compound, system, theory, remark, "O 1s binding energy shift without final-state effects, relative to the O average in the defect-free film [eV]", initial-state ΔBE(O 1s) vs. the same atom without the defect [eV]
amorphous In-Ga-Zn oxide (In:Ga:Zn = 4:2:3), "O atom (of a hydroxyl; neighbours Ga at 1.89 Å (which has 5 O), Zn at 1.93 Å (4 O); H at 0.995 Å; 0.99 Å from the defect) at interstitial H (charge +1; as a hydroxyl; nearest metals Ga at 2.3 Å, Zn at 2.4 Å, Ga at 2.8 Å, In at 3.1 Å and Zn at 3.2 Å)", r2SCAN, "not checked against measurements; a learned potential made the glass; without the cell's charged background, about 0.2 eV higher per unit of positive charge; with the core hole its sign may differ", 0.68, 0.63
a-InGaZnO4 cooled at a rate of 270 × 10¹² K/s, "O atom (bonded to 3 In and 1 Zn; 3.88 Å from the defect) at interstitial H (charge +1; as a hydroxyl; nearest metals Zn at 2.3 Å, In at 2.6 Å, Ga at 2.6 Å, Zn at 2.7 Å and In at 3.0 Å)", r2SCAN, "not checked against measurements; a learned potential made the glass; without the cell's charged background, about 0.2 eV higher per unit of positive charge; with the core hole its sign may differ", 0.38, 0.15
amorphous In-Ga-Zn oxide (In:Ga:Zn = 1:3:2), "O atom (bonded to 1 In, 1 Ga and 1 Zn; 3.81 Å from the defect) at interstitial H (charge -1; as a hydroxyl; nearest metals Ga at 2.4 Å, In at 2.7 Å, In at 2.8 Å, Ga at 3.1 Å and Zn at 3.4 Å)", r2SCAN, "not checked against measurements; a learned potential made the glass; metals trap two of the electrons, and in HSE06 such forms are almost never as stable as charge +1; without the cell's charged background, about 0.2 eV higher per unit of positive charge; with the core hole its sign may differ", -0.35, 0.10
a-In–Ga–Zn–O with cation ratio In:Ga:Zn = 2:1:1, "O atom (bonded to 3 In; 2.71 Å from the defect) at an O vacancy holding one H (charge -1; as H on metal; the missing O was bonded to 2 In and 2 Zn; nearest metals Zn at 1.5 Å, Zn at 2.1 Å, In at 2.5 Å, In at 2.5 Å and In at 2.9 Å)", r2SCAN, "not checked against measurements; a learned potential made the glass; it may ionize in a larger cell; metals trap two of the electrons, and in HSE06 such forms are almost never as stable as charge +1; includes a lasting rearrangement of the glass; without the cell's charged background, about 0.2 eV higher per unit of positive charge; with the core hole its sign may differ", -0.12, 0.04